Computed values

| crystal | space group | method | cell volume per atom [A^3/atom] |
|---|---|---|---|
| triclinic ZrVSbO7 | P-1, No. 2 | r2SCAN+rVV10 | 10.8 |
| orthorhombic Ta7B2 | Pmc21, No. 26 | r²SCAN | 15.0 |
| trigonal MgSi3 | P-3, No. 147 | r²SCAN | 20.6 |
| rhombohedral GdHBr | R3m, No. 160 | r2SCAN+rVV10 | 20.3 |
| NiTa2NbN4 | Pnnm | r²SCAN | 10.3 |
| TiMn3RuP4 | P21/m | r2SCAN+rVV10 | 13.7 |
| trigonal Al2Si | P3, No. 143 | r²SCAN | 17.6 |
| orthorhombic TiTa7Fe4Ir6Sn8 | Pmm2, No. 25 | r²SCAN | 18.2 |